Simulation summary

DFT-PBEsol predicts that the Mn4AuC2As(11-20) surface (space group P-6m2) (slab thickness = 4.4 Å) has a work function φ of 4.7 eV. DFT (LDA) gives the CaAgGe2(010) surface (space group P21/m) (slab thickness = 4.2 Å) a work function φ of 4.3 eV. PBEsol+SOC gives a 2D sheet of Ta2NiS4 (space group P-3m1) (1-layer-thick film) a work function φ of 5.7 eV. DFT (r2SCAN) predicts that the Ti2Ni2Ga(100) surface (space group P4/mbm) (slab thickness = 10.0 Å) has a work function φ of 3.8 eV.